First-principles data

formula	symmetry	case	functional	result
TiMnFe2Ir2Al2	P-4m2	P-4m2-type order, 100% pairs of dissimilar atoms	PET-OMat-S (machine-learned potential)	mean atomic volume 13.0 Å3/atom
AgInS2O8	C2/m	-	r2SCAN meta-GGA	median energy of optical transitions 11.70 eV